## Ti3Ni5 (space group P4/mmm), (110) surface, 6.5 Å film
hybrid DFT (HSE06) results
remark: doubtful: it includes the strain energy of another functional's geometry
surface energy: 1.98 J/m^2

## YZrAs (space group P4/nmm)
DFT-PBEsol results
average volume per atom: 21.6 Å3/atom